Relaxed structures from a DFT study of these cases:
- C on Si's site with added H near the interface of pseudomorphic Si0.75Ge0.25 on Si(001)
- C on Si's site near the interface of pseudomorphic Si0.75Ge0.25 on Si(001)

They can include metastable forms and reference structures, such as a clean host or a free molecule. Learned potentials proposed many of the starting structures, and made any amorphous part.

A periodic cell (CGe30Si209), relaxed in HSE06:
240
Lattice="12.174 0 0 0 12.174 0 0 0 32.9198" pbc="T T T"
Si 7.915 0.599 0.676
Si 11.565 1.855 0.68
Si 3.039 3.031 0.7
Si 6.68 4.288 0.678
Ge 10.344 5.474 0.705
Si 1.831 6.683 0.699
Si 5.47 7.927 0.693
Ge 9.12 9.136 0.704
Ge 0.631 10.309 0.681
Si 4.271 11.566 0.704
Si 6.108 6.111 2.046
Ge 0.013 0.027 2.082
Si 3.66 1.216 2.075
Ge 7.311 2.444 2.077
Si 10.971 3.632 2.101
Si 2.407 4.849 2.055
Si 9.753 7.31 2.115
Si 1.232 8.478 2.103
Si 4.856 9.739 2.08
Si 8.47 10.98 2.083
Ge 4.25 5.498 3.436
Si 7.912 6.71 3.435
Si 1.866 0.612 3.467
Si 5.47 1.796 3.46
Si 9.166 3.028 3.477
Si 0.604 4.276 3.459
Si 11.583 7.893 3.476
Si 3.041 9.137 3.465
Si 6.668 10.353 3.46
Ge 10.305 11.57 3.498
Si 6.088 0.004 4.843
Si 3.611 7.321 4.845
Si 7.294 8.516 4.792
Si 10.975 9.709 4.832
Si 2.469 10.976 4.827
Si 9.72 1.245 4.902
Ge 1.21 2.436 4.876
Ge 4.87 3.626 4.882
Ge 8.533 4.879 4.858
Si 0.006 6.077 4.861
Si 7.886 0.643 6.233
Si 1.824 6.682 6.233
Ge 5.48 7.884 6.215
Ge 9.134 9.078 6.21
Ge 0.622 10.37 6.231
Si 4.262 11.619 6.209
Si 11.534 1.826 6.285
Si 3.031 3.05 6.297
Si 6.708 4.252 6.274
Si 10.384 5.464 6.261
Si 3.658 1.226 7.635
Si 7.303 2.44 7.636
Si 2.429 4.879 7.639
Si 6.077 6.049 7.641
Si 9.72 7.245 7.631
Si 1.21 8.498 7.594
Ge 4.885 9.79 7.614
Ge 8.54 10.977 7.627
Si 0.003 0.029 7.66
Si 10.955 3.651 7.656
Si 1.838 0.629 9.012
Si 5.477 1.856 9.001
Si 9.121 3.033 9.019
Si 0.614 4.266 9.018
Si 4.26 5.44 9.012
Si 7.901 6.647 8.991
Ge 11.555 7.915 9.017
Ge 3.007 9.143 9.017
Si 6.713 10.36 9.024
Si 10.377 11.577 9.041
Ge 6.121 0.034 10.408
Si 9.732 1.213 10.39
Si 1.255 2.454 10.38
Si 4.863 3.64 10.413
Si 8.475 4.846 10.38
Si 0.025 6.076 10.403
Ge 3.66 7.268 10.432
Ge 7.314 8.502 10.399
Si 10.954 9.763 10.43
Si 2.384 10.984 10.4
Si 7.957 0.642 11.824
Ge 11.591 1.796 11.769
Si 3.041 3.043 11.794
Si 6.677 4.265 11.79
Ge 10.316 5.513 11.756
Si 1.807 6.67 11.815
Si 5.5 7.871 11.827
Si 9.138 9.164 11.801
Si 0.61 10.339 11.791
Ge 4.23 11.569 11.801
Si 1.239 8.521 13.149
Si 3.601 1.223 13.191
Si 7.329 2.473 13.169
Ge 10.954 3.662 13.199
Si 2.448 4.863 13.174
Si 6.08 6.069 13.208
Si 9.695 7.342 13.167
Ge 4.894 9.702 13.234
Si 8.53 10.973 13.179
Si 0.011 12.128 13.187
Si 0.649 4.252 14.542
Ge 11.553 7.947 14.541
Si 10.352 11.559 14.538
Si 1.816 0.539 14.569
Ge 5.476 1.83 14.552
Si 9.101 3.107 14.59
Si 4.237 5.491 14.58
Si 7.907 6.708 14.562
Si 3.015 9.098 14.587
Si 6.759 10.345 14.605
Ge 9.712 1.226 15.928
Ge 1.233 2.411 15.937
Si 4.878 3.687 15.947
Si 6.077 12.146 15.948
Si 8.54 4.937 15.977
Ge 0.026 6.065 15.952
Si 3.618 7.309 15.979
Si 7.351 8.507 15.975
Si 10.937 9.778 15.95
Si 2.401 10.894 15.97
Si 7.873 0.592 17.32
Si 11.555 1.828 17.325
Si 3.08 3.056 17.315
Si 6.709 4.283 17.299
Si 5.482 7.918 17.289
Si 4.237 11.546 17.292
Si 10.367 5.53 17.384
Si 1.799 6.732 17.398
Si 9.191 9.1 17.367
Si 0.562 10.294 17.366
Si 3.653 1.212 18.654
Si 7.304 2.441 18.655
Si 10.963 3.658 18.667
Si 2.466 4.88 18.67
Si 6.153 6.12 18.656
Si 4.799 9.712 18.653
Si 8.491 10.935 18.66
Si 12.155 12.168 18.66
Si 10.008 7.395 18.851
Si 0.95 8.442 18.853
Si 1.804 0.647 20.007
Si 5.478 1.825 20.012
Si 9.146 3.005 20.015
Si 0.592 4.37 20.004
Si 4.304 5.508 20.016
Si 8.017 6.717 20.015
C 11.567 7.914 20.004
Si 2.937 9.119 20.017
Si 6.652 10.316 20.011
Si 10.358 11.454 20.002
Si 12.087 6.36 21.163
Si 11.043 9.467 21.163
Si 9.757 1.147 21.358
Si 1.194 2.502 21.355
Si 4.872 3.661 21.364
Si 8.529 4.851 21.363
Si 3.648 7.325 21.368
Si 7.304 8.504 21.37
Si 2.426 10.982 21.364
Si 6.087 12.164 21.361
Si 10.376 5.542 22.64
Si 1.763 6.742 22.644
Si 9.191 9.086 22.645
Si 0.579 10.286 22.641
Si 7.92 0.591 22.714
Si 11.563 1.825 22.705
Si 3.034 3.059 22.711
Si 6.698 4.257 22.721
Si 5.476 7.913 22.726
Si 4.259 11.571 22.719
Si 10.972 3.691 24.019
Si 2.387 4.9 24.024
Si 8.568 10.926 24.028
Si 12.156 12.136 24.02
Si 3.646 1.226 24.067
Si 7.31 2.426 24.068
Si 6.08 6.084 24.077
Si 9.733 7.297 24.068
Si 1.221 8.531 24.068
Si 4.875 9.744 24.076
Si 1.811 0.585 25.398
Si 5.477 1.826 25.424
Si 9.144 3.068 25.399
Si 0.601 4.266 25.417
Si 4.228 5.489 25.401
Si 7.91 6.693 25.433
Si 11.564 7.914 25.423
Si 3.046 9.134 25.431
Si 6.726 10.336 25.404
Si 10.354 11.564 25.421
Si 9.748 1.233 26.767
Si 1.208 2.424 26.764
Si 4.852 3.659 26.768
Si 8.518 4.867 26.788
Si 12.169 6.088 26.788
Si 3.648 7.305 26.785
Si 7.31 8.521 26.789
Si 10.96 9.74 26.788
Si 2.436 10.959 26.786
Si 6.102 12.166 26.77
Si 7.918 0.618 28.134
Si 11.567 1.83 28.145
Si 3.037 3.036 28.133
Si 6.68 4.261 28.138
Si 1.824 6.696 28.148
Si 5.479 7.91 28.142
Si 0.613 10.348 28.149
Si 4.27 11.563 28.139
Si 10.343 5.476 28.15
Si 9.133 9.135 28.151
Si 0.006 0.003 29.507
Si 3.657 1.218 29.504
Si 7.294 2.435 29.504
Si 10.957 3.652 29.517
Si 2.433 4.865 29.502
Si 6.078 6.084 29.507
Si 9.734 7.302 29.509
Si 1.222 8.523 29.512
Si 4.873 9.735 29.501
Si 8.525 10.968 29.506
Si 1.832 0.609 30.872
Si 5.474 1.827 30.881
Si 9.121 3.04 30.87
Si 0.616 4.263 30.874
Si 4.254 5.476 30.877
Si 7.901 6.697 30.866
Si 11.564 7.908 30.863
Si 3.056 9.125 30.872
Si 6.694 10.354 30.866
Si 10.353 11.576 30.868
Si 9.741 1.221 32.244
Si 1.223 2.436 32.239
Si 4.857 3.653 32.248
Si 8.495 4.866 32.223
Si 0.021 6.096 32.232
Si 7.275 8.518 32.225
Si 10.953 9.737 32.206
Si 2.476 10.961 32.225
Si 6.086 12.172 32.243
Si 3.65 7.301 32.251

A periodic cell (CGe30HSi209, charge -1), relaxed in r2SCAN:
241
Lattice="12.174 0 0 0 12.174 0 0 0 32.9198" pbc="T T T"
Si 7.904 0.598 0.685
Si 11.552 1.853 0.69
Si 3.028 3.03 0.71
Si 6.671 4.284 0.687
Ge 10.334 5.472 0.712
Si 1.819 6.682 0.708
Si 5.458 7.921 0.703
Ge 9.11 9.133 0.711
Ge 0.617 10.308 0.691
Si 4.258 11.562 0.713
Ge 0.009 0.028 2.088
Si 3.657 1.215 2.081
Ge 7.308 2.444 2.084
Si 10.966 3.634 2.106
Si 2.405 4.851 2.063
Si 6.103 6.108 2.056
Si 9.748 7.31 2.118
Si 1.228 8.481 2.108
Si 4.853 9.737 2.087
Si 8.47 10.98 2.087
Ge 4.249 5.498 3.443
Si 7.911 6.712 3.439
Si 1.864 0.611 3.47
Si 5.469 1.799 3.464
Si 9.163 3.031 3.479
Si 0.604 4.275 3.463
Si 11.58 7.896 3.478
Si 3.039 9.136 3.469
Si 6.67 10.355 3.462
Ge 10.306 11.569 3.499
Si 6.095 0.006 4.844
Si 3.62 7.324 4.848
Si 7.304 8.522 4.793
Si 10.981 9.713 4.833
Si 2.472 10.977 4.831
Si 9.729 1.247 4.897
Ge 1.22 2.437 4.873
Ge 4.877 3.63 4.881
Ge 8.54 4.882 4.857
Si 0.012 6.081 4.86
Si 7.898 0.645 6.229
Si 1.832 6.687 6.232
Ge 5.492 7.895 6.211
Ge 9.145 9.086 6.208
Ge 0.628 10.37 6.231
Si 4.27 11.619 6.21
Si 11.548 1.826 6.275
Si 3.041 3.053 6.292
Si 6.717 4.258 6.268
Si 10.392 5.468 6.256
Si 3.672 1.231 7.631
Si 7.32 2.446 7.627
Si 10.978 3.654 7.641
Si 2.446 4.884 7.633
Si 6.099 6.065 7.628
Si 9.741 7.256 7.625
Si 1.227 8.504 7.594
Ge 4.9 9.796 7.614
Ge 8.556 10.983 7.622
Si 0.018 0.032 7.655
Si 1.854 0.633 9.007
Si 5.497 1.863 8.992
Si 9.15 3.034 9
Si 0.631 4.271 9.01
Si 4.284 5.461 8.992
Si 7.925 6.658 8.982
Ge 11.574 7.921 9.012
Ge 3.026 9.15 9.014
Si 6.734 10.368 9.015
Si 10.393 11.582 9.036
Ge 6.149 0.043 10.396
Si 9.754 1.222 10.383
Si 1.274 2.461 10.373
Si 4.898 3.666 10.384
Si 8.523 4.85 10.354
Si 0.049 6.082 10.396
Ge 3.685 7.277 10.424
Ge 7.342 8.514 10.386
Si 10.977 9.769 10.422
Si 2.409 10.992 10.395
Ge 10.346 5.519 11.749
Si 7.981 0.647 11.818
Ge 11.61 1.806 11.764
Si 3.075 3.08 11.755
Si 6.732 4.263 11.75
Si 1.832 6.682 11.805
Si 5.532 7.881 11.806
Si 9.164 9.167 11.794
Si 0.632 10.35 11.783
Ge 4.262 11.582 11.784
Si 3.652 1.272 13.132
Si 1.267 8.533 13.139
Si 7.363 2.485 13.16
Ge 10.985 3.674 13.196
Si 2.475 4.874 13.162
Si 6.153 6.063 13.152
Si 9.733 7.348 13.162
Ge 4.931 9.713 13.21
Si 8.561 10.979 13.174
Si 0.038 12.143 13.177
Si 1.874 0.61 14.492
Ge 5.505 1.844 14.535
Si 0.669 4.278 14.547
Si 4.324 5.477 14.498
Ge 11.586 7.955 14.538
Si 10.383 11.555 14.543
Si 9.134 3.116 14.587
Si 7.945 6.712 14.552
Si 3.056 9.116 14.556
Si 6.789 10.347 14.599
Ge 9.742 1.231 15.92
Ge 1.249 2.423 15.924
Si 4.894 3.694 15.928
Si 3.723 7.285 15.87
Si 2.474 10.985 15.865
Si 6.11 12.162 15.93
Si 8.568 4.945 15.981
Ge 0.048 6.089 15.97
Si 7.397 8.51 15.974
Si 10.981 9.775 15.963
Si 0.683 10.393 17.231
Si 7.903 0.599 17.309
Si 11.577 1.822 17.327
Si 3.084 3.078 17.31
Si 6.717 4.286 17.292
Si 1.945 6.728 17.262
Si 5.513 7.927 17.271
Si 4.272 11.567 17.271
Si 10.375 5.552 17.415
Si 9.228 9.087 17.394
Si 1.437 8.607 18.468
Si 3.661 1.224 18.638
Si 7.302 2.438 18.649
Si 6.083 6.1 18.65
Si 4.917 9.758 18.64
Si 0.016 12.148 18.649
Si 10.95 3.649 18.663
Si 2.423 4.902 18.656
Si 8.55 10.952 18.655
Si 9.842 7.338 18.938
H 12.045 8.072 19.652
Si 1.815 0.653 20
Si 5.474 1.827 20.01
Si 9.133 2.994 20.02
Si 0.544 4.395 20.013
Si 4.246 5.5 20.013
Si 7.888 6.673 20.047
Si 3.088 9.175 19.958
Si 6.731 10.343 20.009
Si 10.394 11.426 20.012
C 11.16 7.779 20.309
Si 1.17 2.507 21.342
Si 11.93 6.281 21.292
Si 3.59 7.333 21.347
Si 10.88 9.441 21.292
Si 2.401 10.961 21.341
Si 9.747 1.125 21.352
Si 4.836 3.655 21.362
Si 8.475 4.819 21.386
Si 7.249 8.499 21.39
Si 6.073 12.16 21.361
Si 1.697 6.74 22.634
Si 0.537 10.254 22.628
Si 7.898 0.585 22.72
Si 11.543 1.814 22.705
Si 3 3.054 22.711
Si 6.649 4.238 22.738
Si 10.282 5.464 22.74
Si 5.41 7.907 22.729
Si 9.075 9.091 22.744
Si 4.225 11.562 22.709
Si 2.352 4.903 24.016
Si 12.133 12.115 24.011
Si 3.615 1.216 24.064
Si 7.276 2.411 24.083
Si 10.922 3.634 24.075
Si 6.042 6.082 24.082
Si 9.678 7.278 24.112
Si 1.185 8.52 24.076
Si 4.83 9.741 24.084
Si 8.492 10.938 24.087
Si 1.78 0.574 25.399
Si 5.441 1.812 25.434
Si 9.097 3.032 25.442
Si 0.573 4.256 25.424
Si 4.19 5.483 25.406
Si 11.528 7.902 25.437
Si 3.007 9.128 25.44
Si 6.661 10.338 25.444
Si 10.326 11.554 25.428
Si 7.859 6.68 25.466
Si 9.715 1.206 26.797
Si 1.184 2.415 26.769
Si 4.822 3.652 26.773
Si 8.484 4.852 26.81
Si 12.141 6.078 26.798
Si 3.617 7.3 26.794
Si 7.269 8.516 26.811
Si 10.929 9.731 26.799
Si 2.403 10.954 26.796
Si 6.053 12.165 26.802
Si 3.01 3.027 28.142
Si 7.884 0.599 28.157
Si 11.543 1.823 28.154
Si 6.648 4.248 28.154
Si 10.316 5.467 28.161
Si 1.797 6.689 28.158
Si 5.443 7.902 28.161
Si 9.104 9.127 28.163
Si 0.583 10.343 28.16
Si 4.228 11.559 28.163
Si 12.157 -0.001 29.519
Si 3.629 1.216 29.523
Si 7.271 2.425 29.519
Si 10.936 3.647 29.527
Si 2.413 4.859 29.511
Si 6.055 6.076 29.521
Si 9.712 7.297 29.519
Si 1.199 8.519 29.522
Si 4.845 9.73 29.519
Si 8.499 10.955 29.526
Si 1.808 0.606 30.888
Si 5.454 1.82 30.895
Si 9.102 3.035 30.88
Si 0.597 4.259 30.884
Si 4.233 5.47 30.889
Si 7.882 6.691 30.877
Si 11.544 7.904 30.874
Si 3.031 9.12 30.887
Si 6.67 10.344 30.882
Si 10.332 11.571 30.88
Si 8.484 4.863 32.233
Si 0.007 6.094 32.241
Si 7.262 8.512 32.238
Si 10.94 9.735 32.218
Si 2.458 10.959 32.238
Si 9.728 1.218 32.253
Si 1.207 2.435 32.252
Si 4.845 3.649 32.26
Si 3.635 7.298 32.261
Si 6.073 12.167 32.255

A periodic cell (CGe30HSi209, charge -1), relaxed in r2SCAN:
241
Lattice="12.174 0 0 0 12.174 0 0 0 32.9198" pbc="T T T"
Si 7.921 0.602 0.686
Si 11.572 1.855 0.69
Si 3.045 3.035 0.707
Si 6.688 4.29 0.688
Ge 10.351 5.477 0.713
Si 1.837 6.687 0.706
Si 5.478 7.931 0.703
Ge 9.129 9.139 0.712
Ge 0.635 10.313 0.688
Si 4.275 11.568 0.712
Ge 0.014 0.026 2.088
Si 3.66 1.217 2.081
Ge 7.311 2.445 2.084
Si 10.97 3.633 2.105
Si 2.409 4.851 2.061
Si 6.108 6.111 2.055
Si 9.752 7.31 2.12
Si 1.231 8.481 2.107
Si 4.858 9.74 2.087
Si 8.474 10.98 2.089
Ge 4.249 5.497 3.44
Si 7.911 6.71 3.441
Si 1.862 0.611 3.47
Si 5.469 1.798 3.464
Si 9.162 3.03 3.48
Si 0.603 4.275 3.462
Si 11.58 7.895 3.479
Si 3.039 9.135 3.468
Si 6.67 10.353 3.465
Ge 10.306 11.569 3.5
Si 6.082 0.002 4.846
Si 3.605 7.316 4.845
Si 7.289 8.514 4.798
Si 10.966 9.709 4.835
Si 2.459 10.972 4.829
Si 9.713 1.243 4.899
Ge 1.202 2.433 4.874
Ge 4.863 3.625 4.882
Ge 8.526 4.876 4.86
Si 12.172 6.076 4.861
Si 7.879 0.638 6.233
Si 1.814 6.679 6.231
Ge 5.47 7.878 6.213
Ge 9.127 9.079 6.212
Ge 0.611 10.366 6.229
Si 4.253 11.611 6.208
Si 11.524 1.826 6.278
Si 3.022 3.046 6.29
Si 6.699 4.249 6.272
Si 10.374 5.463 6.26
Si 12.159 0.025 7.65
Si 3.642 1.22 7.629
Si 7.29 2.435 7.634
Si 2.414 4.872 7.633
Si 6.065 6.046 7.638
Si 9.708 7.246 7.63
Si 1.194 8.494 7.591
Ge 4.867 9.778 7.607
Ge 8.524 10.972 7.626
Si 10.943 3.648 7.652
Si 1.817 0.626 9
Si 5.46 1.846 8.994
Si 9.108 3.029 9.015
Si 0.599 4.26 9.016
Si 4.242 5.435 9.004
Si 7.887 6.645 8.989
Ge 11.541 7.911 9.013
Ge 2.989 9.137 9.009
Si 6.692 10.346 9.011
Si 10.361 11.572 9.034
Ge 6.093 0.013 10.388
Si 9.715 1.206 10.384
Si 1.233 2.445 10.378
Si 4.839 3.631 10.402
Si 8.46 4.842 10.376
Si 0.005 6.07 10.398
Ge 3.634 7.261 10.419
Ge 7.292 8.497 10.393
Si 10.932 9.756 10.422
Si 2.353 10.979 10.382
Si 7.928 0.614 11.794
Ge 11.572 1.788 11.768
Si 3.018 3.038 11.791
Si 6.653 4.254 11.774
Ge 10.299 5.503 11.751
Si 1.786 6.667 11.809
Si 5.468 7.869 11.808
Si 9.117 9.152 11.793
Si 0.585 10.332 11.783
Ge 4.191 11.569 11.773
Si 7.293 2.439 13.128
Si 1.206 8.514 13.145
Si 3.577 1.212 13.182
Ge 10.932 3.652 13.193
Si 2.418 4.859 13.172
Si 6.047 6.061 13.183
Si 9.675 7.33 13.159
Ge 4.842 9.706 13.196
Si 8.506 10.962 13.168
Si 12.159 12.118 13.186
Ge 5.452 1.821 14.534
Si 9.059 3.058 14.537
Si 0.618 4.259 14.547
Si 7.87 6.692 14.53
Ge 11.528 7.934 14.54
Si 10.332 11.534 14.544
Si 1.793 0.532 14.568
Si 4.21 5.49 14.573
Si 2.984 9.096 14.575
Si 6.698 10.348 14.551
Ge 9.698 1.215 15.915
Ge 1.206 2.408 15.927
Si 4.847 3.673 15.929
Si 8.485 4.874 15.899
Si 7.279 8.517 15.897
Si 6.065 12.144 15.928
Ge 12.135 6.055 15.969
Si 3.573 7.308 15.975
Si 10.894 9.746 15.965
Si 2.377 10.886 15.974
Si 7.871 0.571 17.313
Si 11.533 1.838 17.322
Si 3.053 3.05 17.304
Si 6.677 4.265 17.276
Si 10.238 5.51 17.314
Si 5.455 7.908 17.264
Si 9.09 9.037 17.298
Si 4.234 11.546 17.281
Si 1.753 6.731 17.401
Si 0.539 10.282 17.377
Si 3.655 1.216 18.645
Si 7.3 2.432 18.639
Si 10.923 3.687 18.637
Si 6.07 6.089 18.638
Si 4.898 9.741 18.637
Si 8.535 10.904 18.628
Si 12.169 0.008 18.654
Si 2.424 4.871 18.661
Si 9.855 7.337 18.721
Si 1.092 8.494 18.882
Si 7.945 6.69 19.913
Si 1.818 0.658 20.01
Si 5.483 1.826 20.006
Si 9.14 3.005 20.006
Si 0.556 4.39 19.991
Si 4.253 5.493 20.006
Si 3.079 9.167 19.994
Si 6.722 10.331 20.008
Si 10.391 11.442 19.992
C 0.146 8.172 20.564
H 1.006 8.458 21.203
Si 9.775 1.144 21.343
Si 1.199 2.526 21.346
Si 8.532 4.882 21.322
Si 0.03 6.351 21.268
Si 7.343 8.479 21.333
Si 11.138 9.559 21.273
Si 4.881 3.666 21.358
Si 3.677 7.329 21.373
Si 2.456 10.998 21.373
Si 6.113 12.169 21.357
Si 10.387 5.571 22.619
Si 9.224 9.082 22.628
Si 7.944 0.598 22.71
Si 11.576 1.844 22.703
Si 3.052 3.062 22.714
Si 6.724 4.268 22.705
Si 1.859 6.689 22.746
Si 5.52 7.914 22.713
Si 0.627 10.395 22.746
Si 4.29 11.581 22.723
Si 10.987 3.719 24.005
Si 8.593 10.924 24.015
Si 0.027 0.043 24.092
Si 3.675 1.235 24.073
Si 7.336 2.44 24.061
Si 2.469 4.873 24.098
Si 6.113 6.088 24.077
Si 9.761 7.309 24.072
Si 1.257 8.545 24.087
Si 4.902 9.742 24.07
Si 1.857 0.63 25.446
Si 5.508 1.838 25.428
Si 9.168 3.081 25.397
Si 0.622 4.274 25.425
Si 4.295 5.485 25.447
Si 7.938 6.7 25.435
Si 11.592 7.926 25.43
Si 3.079 9.143 25.446
Si 6.752 10.342 25.401
Si 10.371 11.576 25.426
Si 9.761 1.243 26.772
Si 1.234 2.454 26.799
Si 4.898 3.656 26.801
Si 8.543 4.874 26.794
Si 0.017 6.098 26.795
Si 3.678 7.313 26.801
Si 7.33 8.527 26.791
Si 10.979 9.751 26.793
Si 2.463 10.97 26.8
Si 6.123 12.172 26.77
Si 7.934 0.627 28.141
Si 4.294 11.574 28.15
Si 11.582 1.835 28.155
Si 3.065 3.057 28.158
Si 6.718 4.264 28.162
Si 10.365 5.482 28.157
Si 1.846 6.704 28.157
Si 5.504 7.919 28.156
Si 9.152 9.142 28.156
Si 0.632 10.357 28.155
Si 0.018 0.007 29.516
Si 3.673 1.226 29.517
Si 7.316 2.436 29.524
Si 10.97 3.658 29.526
Si 2.453 4.88 29.522
Si 6.099 6.091 29.52
Si 9.749 7.308 29.516
Si 1.236 8.53 29.519
Si 4.891 9.744 29.513
Si 8.538 10.973 29.512
Si 1.845 0.614 30.88
Si 5.488 1.834 30.893
Si 9.139 3.044 30.886
Si 0.629 4.268 30.884
Si 4.272 5.487 30.892
Si 7.919 6.703 30.879
Si 11.577 7.913 30.871
Si 3.068 9.132 30.88
Si 6.709 10.36 30.877
Si 10.364 11.579 30.877
Si 1.23 2.439 32.248
Si 8.505 4.87 32.234
Si 0.027 6.1 32.241
Si 7.286 8.523 32.236
Si 10.961 9.739 32.216
Si 2.481 10.964 32.234
Si 6.095 0.002 32.254
Si 9.751 1.221 32.255
Si 4.866 3.658 32.259
Si 3.659 7.31 32.261
